compound & space group & system & functional & remark & result \\
\hline
rhombohedral RbTmS$_{2}$ & R$\bar{3}$m & electrons as charge carriers & HSE06 & - & largest ratio of power factor to scattering time at 300 K 12 ×10¹⁰ W/(m K² s); largest ratio of power factor to scattering time at 600 K 33 ×10¹⁰ W/(m K² s); largest ratio of power factor to scattering time at 900 K 60 ×10¹⁰ W/(m K² s) \\
rhombohedral Bi$_{2}$GeS$_{4}$ & R$\bar{3}$m & p-type carriers & HSE06 with spin–orbit coupling & - & largest ratio of power factor to scattering time at 300 K 33 ×10¹⁰ W/(m K² s); largest ratio of power factor to scattering time at 600 K 72 ×10¹⁰ W/(m K² s); largest ratio of power factor to scattering time at 900 K 86 ×10¹⁰ W/(m K² s) \\
α-mercurous molybdate & - & p-type carriers & r2SCAN with spin–orbit coupling & - & highest power factor normalised by the relaxation time at 300 K with a Seebeck coefficient of magnitude no less than 100 microvolts per K 9.8 ×10¹⁰ W/(m K² s) \\
CaAlO(BO3) & Ccc2 & electrons & HSE06 with spin–orbit coupling & - & largest ratio of power factor to scattering time at 300 K 3.0 ×10¹⁰ W/(m K² s); largest ratio of power factor to scattering time at 600 K 8.4 ×10¹⁰ W/(m K² s); largest ratio of power factor to scattering time at 900 K 15 ×10¹⁰ W/(m K² s) \\
Cu3PSe4 & I-42m & holes & HSE06 with spin–orbit coupling & - & largest ratio of power factor to scattering time at 300 K 12 ×10¹⁰ W/(m K² s); largest ratio of power factor to scattering time at 600 K 45 ×10¹⁰ W/(m K² s); largest ratio of power factor to scattering time at 900 K 81 ×10¹⁰ W/(m K² s) \\
tetragonal Cs$_{2}$MgH$_{4}$ & I4/mmm & electrons as charge carriers & HSE06 with spin–orbit coupling & - & largest ratio of power factor to scattering time at 300 K 14 ×10¹⁰ W/(m K² s); largest ratio of power factor to scattering time at 600 K 47 ×10¹⁰ W/(m K² s); largest ratio of power factor to scattering time at 900 K 79 ×10¹⁰ W/(m K² s) \\
monoclinic CaGeSe$_{2}$ & Pm & electrons as charge carriers & HSE06 with spin–orbit coupling & - & largest ratio of power factor to scattering time at 300 K 5.0 ×10¹⁰ W/(m K² s); largest ratio of power factor to scattering time at 600 K 19 ×10¹⁰ W/(m K² s); largest ratio of power factor to scattering time at 900 K 43 ×10¹⁰ W/(m K² s) \\
orthorhombic Ca$_{2}$BiVO$_{6}$ & Cmc2$_{1}$ & p-type carriers & r2SCAN with spin–orbit coupling & - & largest ratio of power factor to scattering time at 300 K 8.7 ×10¹⁰ W/(m K² s); largest ratio of power factor to scattering time at 600 K 13 ×10¹⁰ W/(m K² s); largest ratio of power factor to scattering time at 900 K 16 ×10¹⁰ W/(m K² s) \\
triclinic NaClO$_{4}$·2H$_{2}$O & P$\bar{1}$ & p-type carriers & r2SCAN with spin–orbit coupling & The holes are so heavy that they may hop rather than move in bands, which the calculation assumes & largest ratio of power factor to scattering time at 300 K 4.4 ×10¹⁰ W/(m K² s); largest ratio of power factor to scattering time at 600 K 3.9 ×10¹⁰ W/(m K² s); largest ratio of power factor to scattering time at 900 K 3.2 ×10¹⁰ W/(m K² s) \\
monoclinic AuGa$_{5}$Te$_{8}$ & C2 & electrons as charge carriers & r2SCAN with spin–orbit coupling & The undoped crystal's own electrons and holes change the coefficient by 10 μV/K or more up to 10¹⁸ per cm³ at 300 K, up to 10¹⁹ at 600 K and up to 10¹⁹ at 900 K, and the second set's often at heavier doping and lower temperature too. Those values hang on the gap, and on giving electrons and holes the same relaxation time. r2SCAN usually makes a gap too narrow. HSE06 gives these bands a gap of 0.44 eV & largest ratio of power factor to scattering time at 300 K 3.3 ×10¹⁰ W/(m K² s); largest ratio of power factor to scattering time at 600 K 11 ×10¹⁰ W/(m K² s); largest ratio of power factor to scattering time at 900 K 19 ×10¹⁰ W/(m K² s) \\
monoclinic SrLaAlS$_{4}$ & P2$_{1}$/m & electrons as charge carriers & r2SCAN with spin–orbit coupling & - & largest ratio of power factor to scattering time at 300 K 3.4 ×10¹⁰ W/(m K² s); largest ratio of power factor to scattering time at 600 K 9.2 ×10¹⁰ W/(m K² s); largest ratio of power factor to scattering time at 900 K 16 ×10¹⁰ W/(m K² s) \\
monoclinic AuSb$_{2}$S$_{2}$ & P2$_{1}$/m & p-type carriers & HSE06 with spin–orbit coupling & - & largest ratio of power factor to scattering time at 300 K 0.072 ×10¹⁰ W/(m K² s); largest ratio of power factor to scattering time at 600 K 0.31 ×10¹⁰ W/(m K² s); largest ratio of power factor to scattering time at 900 K 0.83 ×10¹⁰ W/(m K² s) \\